## α-cristobalite SiO2(101) surface with 4.9 single silanol groups per nm², band of the torsion of OH bonded to Si (mixed with the C-O stretch of O bonded to Al and C; the lower in wavenumber of 2 such; one mode per cell) at the reacting site after the step O-SiMe3* + AlMe2(OiPr) → O-AlMe(OiPr)* + SiMe4 (earlier: SiMe3(NMe2) binds at O-H and loses NMe2 as HNMe2), supercell cross-section 1.6 nm²
DFT-PBEsol results
remark: such values missed their lab check in r2SCAN+rVV10; the product may have lower forms
ω_harm: 956 cm^-1